First-principles data

Within r2SCAN meta-GGA, an additional S atom in a-Ti$_{35}$Al$_{15}$N$_{50}$ (in one cell, at the highest saddle of the easiest endless path, with nearby atoms Ti 2.33, Ti 2.41, Ti 2.43, Ti 2.60, N 2.61, N 2.66, Ti 2.96 Å away, without zero-point energy) (remark: not checked against measurements; the glass itself settled at a saddle, which makes this unsure; for H in metallic glasses such barriers are mostly above the measured ones; a learned potential made the glass) is found to have an activation energy of permeation (per atom, from triplet S2 gas) of 1.68 eV.
an extra B atom in amorphous Al60Ti40 (in one cell, at the highest saddle of the easiest endless path, with nearby atoms Ti 2.08, Al 2.10, Al 2.13, Ti 2.14, Ti 2.14 Å away, without zero-point energy) was studied in RPBE on rescaled r2SCAN geometries (remark: not checked against measurements; a learned potential made the glass), where its activation energy of permeation (per atom, from α-rhombohedral B) equals 0.97 eV and its activation energy of diffusion equals 1.80 eV.
an additional Ar atom in a-Ti$_{35}$Al$_{15}$N$_{50}$ (in one cell, at the highest saddle of the easiest endless path, with nearby atoms Ti 2.20, Al 2.32, Ti 2.33, N 2.41 Å away, without zero-point energy) was studied in RPBE on rescaled r2SCAN geometries (remark: not checked against measurements; for H in metallic glasses such barriers are mostly above the measured ones; a learned potential made the glass), where its activation energy of permeation (per atom, from Ar gas) equals 7.60 eV.
an additional Ar atom in a-Ti$_{37}$Al$_{27}$C$_{36}$ (in one cell, at the highest saddle of the easiest endless path, with nearby atoms Ti 2.30, C 2.48, Al 2.56, Ti 2.63 Å away, without zero-point energy) was studied in PBEsol on rescaled r2SCAN geometries (remark: not checked against measurements; a saddle's energy may be too low, if the glass itself settled; an unconverged hop may be higher; for H in metallic glasses such barriers are mostly above the measured ones; a learned potential made the glass), where its activation energy of permeation (per atom, from Ar gas) equals 6.36 eV.
an extra F atom in amorphous Ir45Ta55 (mean over cells, without zero-point energy) was studied in r2SCAN meta-GGA (remark: not checked against measurements; the search's rougher settings may have chosen the wrong site or path; an unconverged hop may be higher; for H in metallic glasses such barriers are mostly above the measured ones; a learned potential made the glass), where its activation energy of permeation (per atom, from F2 gas) equals -0.54 eV.
Within RPBE on rescaled r2SCAN geometries, an additional O atom in a-Cu$_{50}$Ta$_{50}$ (mean over cells, without zero-point energy) (remark: not checked against measurements; for H in metallic glasses such barriers are mostly above the measured ones; a learned potential made the glass) is found to have an activation energy of permeation (per atom, from triplet O2 gas) of -1.72 eV.
an extra F atom in amorphous Cu50Ta50 (in one cell, at the highest saddle of the easiest endless path, with nearby atoms Cu 2.05, Ta 2.06, Cu 2.38 Å away, without zero-point energy) was studied in r2SCAN meta-GGA (remark: not checked against measurements; for H in metallic glasses such barriers are mostly above the measured ones; a learned potential made the glass), where its activation energy of permeation (per atom, from F2 gas) equals -1.11 eV and its activation energy of diffusion equals 1.19 eV.
an additional Cl atom in a-Ir$_{45}$Ta$_{55}$ (in one cell, at the highest saddle of the easiest endless path, with nearby atoms Ta 2.35, Ir 2.38, Ta 2.38, Ta 2.39, Ir 2.50, Ta 2.91 Å away, without zero-point energy) was studied in PBEsol on rescaled r2SCAN geometries (remark: not checked against measurements; for H in metallic glasses such barriers are mostly above the measured ones; a learned potential made the glass), where its activation energy of permeation (per atom, from Cl2 gas) equals 2.57 eV.
an extra C atom in amorphous Mo2C (in one cell, at the highest saddle of the easiest endless path, with nearby atoms Mo 1.91, Mo 1.98, Mo 2.14, Mo 2.15, C 2.18 Å away, without zero-point energy) was studied in RPBE on rescaled r2SCAN geometries (remark: not checked against measurements; exchange with the host's own atoms wasn't searched, and may be easier; for H in metallic glasses such barriers are mostly above the measured ones; a learned potential made the glass), where its activation energy of permeation (per atom, from diamond) equals 2.12 eV and its activation energy of diffusion equals 2.64 eV.
an additional H atom in a-Ru$_{72}$B$_{28}$ (in one cell, at the highest saddle of the easiest endless path, with nearby atoms Ru 1.67, Ru 1.69, Ru 1.75 Å away, without zero-point energy) was studied in RPBE on rescaled r2SCAN geometries (remark: the same calculation in r2SCAN missed its lab check on diffusion barriers; for H in metallic glasses such barriers are mostly above the measured ones; a learned potential made the glass), where its activation energy of permeation (per atom, from H2 gas) equals 0.81 eV and its activation energy of diffusion equals 0.53 eV.
an additional Ar atom in a-Ti$_{35}$Si$_{22}$N$_{43}$ (mean over cells, without zero-point energy) was studied in RPBE on rescaled r2SCAN geometries (remark: not checked against measurements; leaves out a cell with no converged saddle; for H in metallic glasses such barriers are mostly above the measured ones; a learned potential made the glass), where its activation energy of permeation (per atom, from Ar gas) equals 7.47 eV.
an additional H atom in a-Ta$_{50}$C$_{25}$N$_{25}$ (mean over cells, without zero-point energy) was studied in PBEsol on rescaled r2SCAN geometries (remark: not checked against measurements; the chain of hops may not join up in DFT; a cell of the glass isn't fully settled; the settled glass's own saddles weren't calculated, which makes the barrier unsure; for H in metallic glasses such barriers are mostly above the measured ones; a learned potential made the glass), where its activation energy of permeation (per atom, from H2 gas) equals 0.87 eV and its activation energy of diffusion equals 1.45 eV.
Within PBEsol on rescaled r2SCAN geometries, an additional O atom in a-TaB$_{2}$ (in one cell, at the highest saddle of the easiest endless path, with nearby atoms Ta 1.86, Ta 1.95, B 2.19 Å away, without zero-point energy) (remark: not checked against measurements; one hop may have a higher saddle; for H in metallic glasses such barriers are mostly above the measured ones; a learned potential made the glass) is found to have an activation energy of permeation (per atom, from triplet O2 gas) of 1.21 eV and an activation energy of diffusion of 3.88 eV.
an extra C atom in amorphous Ta75Si25 (in one cell, at the highest saddle of the easiest endless path, with nearby atoms Si 2.02, Ta 2.05, Ta 2.06, Ta 2.13, Ta 2.45 Å away, without zero-point energy) was studied in PBEsol on rescaled r2SCAN geometries (remark: not checked against measurements; for H in metallic glasses such barriers are mostly above the measured ones; a learned potential made the glass), where its activation energy of permeation (per atom, from diamond) equals 0.73 eV and its activation energy of diffusion equals 2.50 eV.